{"formula": "Li2VGeO5", "sg": "P4/nmm", "case": "Sn substituting for Ge, 1 in 4", "xc": "r2SCAN meta-GGA", "total spin magnetic moment of the cell [Bohr magnetons]": 4, "largest local spin magnetic moment μ_spin [Bohr magnetons]": 0.776}
{"formula": "Ca₂K₂PAs", "sg": "P4mm", "case": "Si atom occupying an As lattice site, 1/4 substitution", "xc": "SCAN0", "total spin magnetic moment of the cell [Bohr magnetons]": 1, "largest local spin magnetic moment μ_spin [Bohr magnetons]": 0.222}